DFT results

Task: estimate the ωB97X-D3(BJ) result for gaseous Ta(NtBu)Br (name: bromo(tert-butylimido)tantalum) (remark: a ground state's spin is unsure).
Answer: zero-point vibrational energy (ZPVE) 3.478 eV

Q: What does RPBE//rev-vdW-DF2 give for decomposition of adsorbed Si(CH3)3(OH) to adsorbed Si(CH3)2(OH) and adsorbed CH3 on the Mo(110) surface (remark: the saddle is mainly another motion than the bond's breaking)?
A: The activation energy from the adsorbed reactant is 1.16 eV and the transition-state level on the energy profile, with the gas-phase reactant as zero is 1.02 eV.

Q: What does rev-vdW-DF2 give for the reaction cyclo[C(CH2CH3)(SiI)CHCHCHCH]* → cyclo[C(CH2CH3)(Si)CHCHCHCH]* + I* on Si-terminated NiSi2(111)?
A: The r(Si···I) of the scissile bond in the transition structure is 3.06 Å, the abs(ν_imag) at the TS, rigid slab is 49 cm^-1, the net Bader charge of the adsorbate at the transition state is -1.11 e and the ZPE correction to E_a,fwd is -0.01 eV.

Task: estimate the detailed balance with unit sticking on r²SCAN+rVV10//rev-vdW-DF2 result for SiCl4 surface species on a Mo5Si3(110) slab with silicon termination (remark: the same calculation in rev-vdW-DF2 missed its lab check on binding energies).
Answer: log10 of the rate constant for desorption in s⁻¹ at 200 °C 11.8, log10 of the rate constant for desorption in s⁻¹ at 300 °C 12.3 and log10 of the rate constant for desorption in s⁻¹ at 400 °C 12.7

Task: estimate the hybrid DFT (HSE06) result for Cu_{Ga} in β-Ga2O3 (in its lowest form at each charge) (remark: the supercell may bias an open shell's anisotropy; not checked against measurements).
Answer: ΔE_f (q = 0) at a hydrostatic volume change ΔV/V_0 = -1.5% -18 meV, ΔE_f (q = 0) at a hydrostatic volume change ΔV/V_0 = +1.5% 16 meV, formation energy at -2% (001) biaxial strain relative to the unstrained crystal, q = 0 -47 meV, formation energy at +2% (001) biaxial strain relative to the unstrained crystal, q = 0 30 meV, formation energy change ΔE_form of the defect in charge state 0 (uniaxial stress ∥ [100], -1% strain) -6 meV and formation energy change ΔE_form of the defect in charge state 0 (uniaxial stress ∥ [100], +1% strain) 6 meV

Task: estimate the RPBE//rev-vdW-DF2 result for the reaction Ti(CH3)(NH3)Cp2* → Ti(CH3)(NH2)Cp2* + H* on N/Ti-terminated TiN(100) (remark: this method puts whole depositions too far uphill).
Answer: energy of reaction with all species adsorbed separately 0.13 eV

Q: What does RPBE-D3//r²SCAN+rVV10 give for HNMe2 adsorbed on bare wurtzite ZnO(10-10) (coverage 0.75 per nm², intact)?
A: The adsorbate binding energy E_b (more negative = stronger binding) is -1.70 eV.

Task: estimate the ωB97M-V/SMD//B3LYP-D4 result for the transformation of Si(NH2)3(NHSiH3) plus H3PO4 into SiH3(NH2) plus Si(NH2)3(OP(O)(OH)2) under aqueous conditions (undissociated molecules at 1 mol/L in pure water, no explicit solvent) (remark: checked against only a few measurements).
Answer: ΔG_rxn at 25 °C -74.6 kJ mol⁻¹ and Δ_rE (electronic) -85.0 kJ mol⁻¹

Task: estimate the ωB97X-D3(BJ) result for gaseous H2 (name: hydrogen).
Answer: zero-point vibrational energy (ZPVE) 0.275 eV and harmonic frequency 4442 cm^-1

Task: estimate the r²SCAN-D4//ωB97X-D3(BJ) result for the gas-phase dissociation RuMeCl2 → RuMeCl + Cl (remark: not checked against measurements; a ground state's spin is unsure).
Answer: energy required to break the bond at T = 0 K 3.89 eV

Q: What does ωB97M-V//ωB97X-D3(BJ) give for gaseous NbCl4 (name: niobium tetrachloride)?
A: The Nb-centred 4d character of the orbital holding the additional electron in the structurally relaxed anion is 70 %, the Cl-centred 3p character of the orbital holding the additional electron in the structurally relaxed anion is 24 %, the fraction of the relaxed anion's excess-electron orbital outside the occupied free-atom shells is 7 % and the root-mean-square radius of the excess electron's orbital at the optimized anion geometry is 1.6 Å.

Task: estimate the hybrid DFT (HSE06) result for O vacancy near the amorphous SiO2/amorphous InGaZnO4 interface (0.8 Å into the amorphous InGaZnO4 from interface 1, total charge +2, reaction: among the atoms of H in the O vacancy + H on a nearby anion, a step that breaks In-O, Zn-O, Zn-O, O-H and Si-H and forms Ga-O, In-O, Zn-O, O-H and Si-H) (remark: one path at one site in one model; a more direct path may be much lower; an end point may not be fully relaxed; may include a change elsewhere in the stack; more than one step, with one saddle converged; not checked against measurements).
Answer: back-reaction barrier, E_b,rev 0.96 eV

Task: estimate the B2GP-PLYP-D3(BJ)//ωB97X-D3(BJ) result for the gas-phase ion-pair formation e⁻ + Sn(O)Me → SnO⁻ + CH3⁺ + e⁻ (remark: not checked against measurements).
Answer: thermochemical onset at 0 K 9.40 eV

Q: What does r²SCAN+rVV10//rev-vdW-DF2 give for decomposition of adsorbed CH3NCH(O)O to adsorbed CH3N and adsorbed HCOO on the Cu(111) surface (remark: the same calculation in rev-vdW-DF2 missed its lab check)?
A: The activation energy from the adsorbed reactant is 0.44 eV.

Q: What does HISS give for Fe_{i} in 4H-SiC (P63mc, hexagonal) (net spin 3 μB at charge +1 and 2 μB at charge 0, in a metastable form at charge +1)?
A: The generalized coordinate change ΔQ, charge states +1/0 is 0.91 amu^½ Å and the largest atomic displacement between the +1 and 0 charge states is 0.07 Å.

Task: estimate the HISS result for interstitial H near the interface of Si4O5N2 on Si(001) (8.2 Å into the Si from interface 2, bonded to 2 Si at charge +1, bonded to 1 Si at charge -1) (remark: one site in one model; a metastable level in HSE06; the same calculation in HSE06 missed its lab check).
Answer: energy of the +1/0 charge transition level above the valence-band maximum of silicon 1.17 eV and energy of the 0/-1 charge transition level above the valence-band maximum of silicon 1.05 eV